| Formula | Symmetry | System | Functional | Distance from the Cu defect atom to the nearest Co site of the perfect lattice [Å] |
|---|---|---|---|---|
| cubic cobalt disilicide | Fm-3m | one excess Cu atom, having replaced one Co by kick-out, that Co pushed off its site | r2SCAN meta-GGA | 0.03 |